DFT results

When FeCoNi2B4 (#6) is calculated with RPBE (remark: doubtful: it includes the strain energy of another functional's geometry), the energy of formation is -0.3 eV/atom. When CoVSi2 (#4) is calculated with r²SCAN (remark: doubtful: it includes the strain energy of another functional's geometry), the energy of formation is -0.4 eV/atom. We ran LDA on GeInSbSe4 (#119) and found that its energy of formation is -0.2 eV/atom. We ran SevenNet-0 (machine-learned potential) on Y2O3 (P21/m) and found that its energy of formation is -3.5 eV/atom. As measured, Y2O3 (Ia-3) has a formation enthalpy of -1906.7 kJ/mol. When W3ReS8 (#187) is calculated with PBE+D3(BJ), the energy of formation is -0.8 eV/atom. We ran LAK on Hf3ZrTi2N6 (#12) (remark: doubtful: it includes the strain energy of another functional's geometry) and found that its energy of formation is -1.8 eV/atom. We ran TPSS on Sr2HfPbO6 (P4/m) (remark: doubtful: it includes the strain energy of another functional's geometry) and found that its energy of formation is -2.6 eV/atom. We ran optB88-vdW on VWS3Se (P3m1) (remark: doubtful: it includes the strain energy of another functional's geometry) and found that its energy of formation is -0.9 eV/atom. When AuAg2PdIn (#160) is calculated with SevenNet-l3i5 (machine-learned potential), the energy of formation is -0.1 eV/atom. We ran PBEsol on FePd (Pm-3m) (remark: not the ground state) and found that its energy of formation is 0.1 eV/atom. When MgLaScO4 (#107) is calculated with r²SCAN, the energy of formation is -3.3 eV/atom. We ran PBE on bismuth scandium oxide (#156) (remark: doubtful: it includes the strain energy of another functional's geometry) and found that its energy of formation is -2.2 eV/atom.